Computed values

LDA gives AgPO3 (C2/m, No. 12) an E_form of -1.62 eV per atom.
EAM (force field) predicts that Au3Zr2Mg (P4/mmm, No. 123) (remark: doubtful: it relaxed to a cell whose proportions differ from the given one's by over 8%) has a lowest zone-centre optic mode frequency (negative when imaginary) of 43.19 cm^-1.
PET-MAD-S 1.6 (machine-learned potential) gives PdZr2P3 (P-4m2, No. 115) a lowest zone-centre optic mode frequency (negative when imaginary) of 59.28 cm^-1.
HSE06 predicts that V2CuO6 (P-1, No. 2) (+1% uniaxial strain along [001]) has a mean atomic volume of 13.2 A^3/atom.
PET-MAD-S 1.6 (machine-learned potential) predicts that YLaSeP (R3m, No. 160) has a compression modulus of 71 GPa.
r2SCAN predicts that NaH3N3C3O3Cl (R3m, No. 160) (-0.75% biaxial strain in the (0001) plane) has a lowest zone-centre optic mode frequency (negative when imaginary) of 48.47 cm^-1, an average high-frequency dielectric constant of 2.296, a directionally averaged long-wavelength refractive index of 1.515 and a birefringence (ne − no) of -0.231.
MGGAC gives SrCaNCl (R3m) (remark: doubtful) a hole effective mass mh* harmonically averaged over directions of 2.986 m_0.
r2SCAN gives HgLi2I4 (I-42m, No. 121) (at 0.5 GPa) a theoretical min. direct gap of 2.450 eV.
PBEsol predicts that In4PAs2Sb (R3m) has a lowest zone-centre optic mode frequency (negative when imaginary) of 29.29 cm^-1.
vdW-DF3-opt2 predicts that Sr2SCl2 (R-3m, No. 166) has a compression modulus of 23 GPa.
r2SCAN predicts that NbTaSrBaO7 (P1, No. 1) has an average distance between Ba and its 6 nearest neighbours of 2.639 angstrom.
MACE-MPA-0 (machine-learned potential) predicts that BaFeRhP2 (I-4m2) has a lowest zone-centre optic mode frequency (negative when imaginary) of 82.30 cm^-1.
SOGGA gives Ti3In (P4/mmm) a DOS near EF (about ±0.2 eV) of 1.662 states/eV per atom and a ⟨vF⟩ of 1.947 10⁵ m/s.
PBEsol gives InGa6P7 (R3m) (at 6 GPa) (remark: doubtful) an average high-frequency dielectric constant of 10.38 and a directionally averaged long-wavelength refractive index of 3.221.
PET-OMat-S (machine-learned potential) predicts that Pt2Mo3W3 (P-4m2, No. 115) (remark: without LO-TO splitting) has a highest Γ-point phonon frequency of 209 cm^-1.
SevenNet-l3i5 (machine-learned potential) predicts that Ba2Sn3O8 (C2/m) (+1.5% biaxial strain in the (001) plane) has a mean atomic volume of 17.1 A^3/atom.